Compound	Symmetry	Case	Functional	Remark	Result
Cd₂Mg₂TeSe₃	No. 5	Sb-for-Se substitution (SbSe)	r2SCAN+rVV10, against HSE06's band edges	-	acceptor transition level relative to the valence band maximum 1.44 eV; energy separation between the deepest defect level and the nearest band edge 0.95 eV; defect luminescence band maximum 0.58 eV; defect capture barrier Eb (classical) 0.22 eV
ZnTe	No. 181	Sb-for-Te substitution (SbTe)	a hydrogen-like model (on r2SCAN+rVV10's band mass)	a hydrogen-like estimate	acceptor transition level relative to the valence band maximum 0.02 eV; energy separation between the deepest defect level and the nearest band edge 0.02 eV
ZnGaAsS	R3m	Cu on Zn's site	r2SCAN, against HSE06's band edges	-	acceptor transition level relative to the valence band maximum 0.35 eV; energy separation between the deepest defect level and the nearest band edge 0.35 eV
ReTe₂	No. 2	interstitial C atom (Cᵢ)	r2SCAN+rVV10, against HSE06's band edges	-	acceptor transition level relative to the valence band maximum 0.55 eV; energy separation between the deepest defect level and the nearest band edge 0.32 eV
AlIn₇As₈	No. 216	Mg-for-Al substitution (MgAl)	a hydrogen-like model (on r2SCAN+rVV10's band mass)	a hydrogen-like estimate	acceptor transition level relative to the valence band maximum 0.04 eV; energy separation between the deepest defect level and the nearest band edge 0.04 eV
SrO₃	No. 41	Li-for-Sr substitution (LiSr)	r2SCAN, against HSE06's band edges	-	acceptor transition level relative to the valence band maximum 1.70 eV; energy separation between the deepest defect level and the nearest band edge 1.70 eV
Sb₂Se₂S	No. 166	Cd-for-Sb substitution (CdSb)	a hydrogen-like model (on r2SCAN+rVV10's band mass)	a hydrogen-like estimate	acceptor transition level relative to the valence band maximum 0.00 eV; energy separation between the deepest defect level and the nearest band edge 0.00 eV
BeCdTe₂	No. 33	Tl-for-Cd substitution (TlCd)	r2SCAN+rVV10, against HSE06's band edges	-	acceptor transition level relative to the valence band maximum 1.36 eV; energy separation between the deepest defect level and the nearest band edge 1.36 eV
ferroelectric orthorhombic ZrO₂	-	Mg-for-Zr substitution (MgZr)	r2SCAN, against HSE06's band edges	-	acceptor transition level relative to the valence band maximum 1.29 eV; energy separation between the deepest defect level and the nearest band edge 1.29 eV; defect luminescence band maximum 0.45 eV; defect capture barrier Eb (classical) 0.01 eV
Ge₄Se₉	No. 29	Be-for-Ge substitution (BeGe)	r2SCAN+rVV10, against HSE06's band edges	-	acceptor transition level relative to the valence band maximum 1.18 eV; energy separation between the deepest defect level and the nearest band edge 1.10 eV; defect luminescence band maximum 0.39 eV; defect capture barrier Eb (classical) 0.05 eV
tetragonal SiS₂	-	Al-for-Si substitution (AlSi)	r2SCAN, against HSE06's band edges	-	acceptor transition level relative to the valence band maximum 0.93 eV; energy separation between the deepest defect level and the nearest band edge 0.93 eV
Cd₃MgTe₄	No. 38	Bi-for-Te substitution (BiTe)	r2SCAN+rVV10, against HSE06's band edges	-	acceptor transition level relative to the valence band maximum 0.82 eV; energy separation between the deepest defect level and the nearest band edge 0.82 eV; defect luminescence band maximum 0.85 eV; defect capture barrier Eb (classical) 0.75 eV
calcium ferrite-type CaAl2O4	Pnma	Ca on Al's site	r2SCAN, against HSE06's band edges	-	acceptor transition level relative to the valence band maximum 1.38 eV; energy separation between the deepest defect level and the nearest band edge 1.38 eV
chalcopyrite AlCuTe₂	-	Cr-for-Al substitution (CrAl)	r2SCAN, against HSE06's band edges	-	acceptor transition level relative to the valence band maximum 0.86 eV; energy separation between the deepest defect level and the nearest band edge 0.86 eV
wurtzite InAs	-	Hg-for-In substitution (HgIn)	a hydrogen-like model (on r2SCAN's band mass)	a hydrogen-like estimate	acceptor transition level relative to the valence band maximum 0.04 eV; energy separation between the deepest defect level and the nearest band edge 0.04 eV
AlInCu₂SeS₃	No. 1	Fe-for-Al substitution (FeAl)	r2SCAN, against HSE06's band edges	-	acceptor transition level relative to the valence band maximum 1.30 eV; energy separation between the deepest defect level and the nearest band edge 0.57 eV
GeAs₄Se₇	No. 164	Fe-for-As substitution (FeAs)	r2SCAN+rVV10, against HSE06's band edges	-	acceptor transition level relative to the valence band maximum 0.36 eV; energy separation between the deepest defect level and the nearest band edge 0.36 eV
W₂CuTbO₈	No. 2	interstitial P atom (Pᵢ)	r2SCAN, against HSE06's band edges	4f levels left out	acceptor transition level relative to the valence band maximum 2.22 eV
uzonite (As₄S₅)	-	Al-for-As substitution (AlAs)	r2SCAN+rVV10, against HSE06's band edges	-	acceptor transition level relative to the valence band maximum 2.21 eV; energy separation between the deepest defect level and the nearest band edge 0.32 eV
N₂SeS₂O₂	No. 15	Ge-for-N substitution (GeN)	r2SCAN+rVV10, against HSE06's band edges	-	acceptor transition level relative to the valence band maximum 1.32 eV; energy separation between the deepest defect level and the nearest band edge 0.99 eV
HgMg₂Se₃	No. 9	Ag-for-Hg substitution (AgHg)	r2SCAN+rVV10, against HSE06's band edges	-	acceptor transition level relative to the valence band maximum 0.89 eV; energy separation between the deepest defect level and the nearest band edge 0.89 eV; defect luminescence band maximum 1.03 eV; defect capture barrier Eb (classical) 0.97 eV
KSO₂Br	No. 59	B-for-S substitution (BS)	r2SCAN+rVV10, against HSE06's band edges	-	acceptor transition level relative to the valence band maximum 0.77 eV; energy separation between the deepest defect level and the nearest band edge 0.77 eV; defect luminescence band maximum 0.61 eV; defect capture barrier Eb (classical) 0.07 eV
AlIn₂P₃	No. 119	Mg-for-In substitution (MgIn)	a hydrogen-like model (on r2SCAN's band mass)	a hydrogen-like estimate	acceptor transition level relative to the valence band maximum 0.05 eV; energy separation between the deepest defect level and the nearest band edge 0.05 eV
YAl7N8	Cm	Ca on Al's site	r2SCAN, against HSE06's band edges	-	acceptor transition level relative to the valence band maximum 0.97 eV; energy separation between the deepest defect level and the nearest band edge 0.97 eV; defect luminescence band maximum 2.84 eV; defect capture barrier Eb (classical) 2.82 eV
HfGeO₄	No. 88	Ga-for-Ge substitution (GaGe)	r2SCAN, against HSE06's band edges	-	acceptor transition level relative to the valence band maximum 1.10 eV; defect capture barrier Eb (classical) 3.45 eV; photon energy at the acceptor emission maximum 3.97 eV
α-Y₂Si₂O₇	-	Ba-for-Y substitution (BaY)	r2SCAN, against HSE06's band edges	-	acceptor transition level relative to the valence band maximum 1.45 eV; energy separation between the deepest defect level and the nearest band edge 1.45 eV
Ca3GeO	Pnma	Sb on Ca's site	a hydrogen-like model (on r2SCAN's band mass)	a hydrogen-like estimate	acceptor transition level relative to the valence band maximum 0.00 eV
dehydroxylated pyrophyllite (Al₂Si₄O₁₁)	-	Sb-for-Si substitution (SbSi)	r2SCAN+rVV10, against HSE06's band edges	-	acceptor transition level relative to the valence band maximum 3.34 eV; energy separation between the deepest defect level and the nearest band edge 2.78 eV
Al2GeTe	I-42d	Hg on Al's site	r2SCAN+rVV10, against HSE06's band edges	-	acceptor transition level relative to the valence band maximum 0.49 eV; energy separation between the deepest defect level and the nearest band edge 0.49 eV
SnBi₁₂O₂₀	No. 197	In-for-Sn substitution (InSn)	r2SCAN, against HSE06's band edges	-	acceptor transition level relative to the valence band maximum 0.47 eV; energy separation between the deepest defect level and the nearest band edge 0.47 eV; defect luminescence band maximum 2.26 eV; defect capture barrier Eb (classical) 1.62 eV
Cd5Se4S	P3m1	Cu on Cd's site	r2SCAN+rVV10, against HSE06's band edges	-	acceptor transition level relative to the valence band maximum 1.00 eV; energy separation between the deepest defect level and the nearest band edge 0.57 eV; defect luminescence band maximum 0.46 eV; defect capture barrier Eb (classical) 0.45 eV
Sn₂BeMgP₄	No. 82	Sc-for-Sn substitution (ScSn)	a hydrogen-like model (on r2SCAN's band mass)	a hydrogen-like estimate	acceptor transition level relative to the valence band maximum 0.05 eV; energy separation between the deepest defect level and the nearest band edge 0.05 eV